Calculated properties

Formula & Case & Method & Remark & Result \\
\hline
H at an interstitial site in amorphous In-Zn oxide (In:Zn = 1:3 at. ratio) & in charge state +1, bonded as H–O(Zn)3 with O–Zn distances 1.99, 1.99, 1.99 Å, next O 1.47 Å from H & DFT (r2SCAN) & a learned potential made the glass; this method's wavenumbers just missed their lab check & harmonic O-H stretch wavenumber 2404 cm-1; O-H bond length 1.033 Å; Bader charge of H 0.63 e \\
reaction Co(CO)3(NO)* → Co(CO)3* + NO* on Si-terminated CoSi2(111) precovered with 3.6 CO per nm² & surface cell area 1.12 nm² & harmonic transition-state theory on rev-vdW-DF2 & this method missed its lab check on clean surfaces' barriers; the path may rise further; only an estimate, as no saddle converged; may be too fast, as any rise to the separated fragments isn't counted & log10 of the forward rate constant in s⁻¹ (200 °C) 1.8; log10 of the forward rate constant in s⁻¹ (300 °C) 3.4; log10 of the forward rate constant in s⁻¹ (400 °C) 4.5; log10 of the reaction probability per collision from the gas (300 °C, if the layer doesn't block it) -9.8 \\
the reaction cyclo[CH2CH2CH2CH2CH2CH2]* → cyclo[CH2CH2CH2CH2CH2CH]* + H* on Si-terminated hexagonal MoSi2(10-11) & - & harmonic transition-state theory on rev-vdW-DF2 & this method missed its lab check on barriers & log10 of the forward rate constant in s⁻¹ (200 °C) -2.5; log10 of the forward rate constant in s⁻¹ (300 °C) 0.1; log10 of the forward rate constant in s⁻¹ (400 °C) 1.9; log10 of the backward rate constant in s⁻¹ (300 °C, per site at unit coverages) -2.0; log10 of the reaction probability per collision from the gas (300 °C) -11.3 \\
melt-quenched amorphous InGaZnO₄ (quench rate 3 K/ps) & O atom (bonded to 1 In, 2 Ga and 1 Zn; 2.70 Å from the defect) at an O vacancy holding one H (charge +1; as H on metal; the missing O was bonded to 3 In; nearest metals In at 1.9 Å, In at 2.2 Å, In at 2.3 Å, Ga at 2.9 Å and Ga at 3.5 Å) & HSE06 on r2SCAN geometries & such values missed their lab check; a learned potential made the glass & quadrupole coupling C_Q of ¹⁷O 5.00 MHz \\
gaseous TiI3 & - & ωB97X-D3(BJ) & - & dipole moment 0.00 D \\
gas-phase reaction AuMe(CNMe) → AuMe + CNMe & CNMe: methyl isocyanide & ωB97M-V//PBE0-D3(BJ) & this method missed its lab check & bond dissociation enthalpy at 298 K 167.3 kJ/mol; Gibbs energy of reaction at 298 K and 1 bar 125 kJ/mol; Gibbs energy of reaction at 500 K and 1 bar 95 kJ/mol; Gibbs energy of reaction at 700 K and 1 bar 65 kJ/mol \\
the gas-phase reaction Fe(C4H6)(CO)3 → Fe(CO)3 + butadiene & C4H6: butadiene & r2SCAN-D4//PBE0-D3(BJ) & not checked against measurements & bond dissociation enthalpy at 298 K 260.9 kJ/mol \\
gaseous SnCl3(NMe2) & name: trichloro(dimethylamido)tin & binary-encounter-Bethe (BEB) theory on Hartree-Fock orbitals with an ωB97M-V threshold & not checked against measurements & total electron-impact ionization cross section at 10 eV 0.146 Å²; total electron-impact ionization cross section at 12 eV 0.446 Å²; total electron-impact ionization cross section at 15 eV 2.00 Å²; total electron-impact ionization cross section at 20 eV 6.50 Å²; total electron-impact ionization cross section at 30 eV 12.9 Å²; total electron-impact ionization cross section at 50 eV 18.3 Å² \\